Simulation summary

crystal; space group; theory; magnetization M [μB per atom]
KCaI3; R-3c; r²SCAN+rVV10; 0.00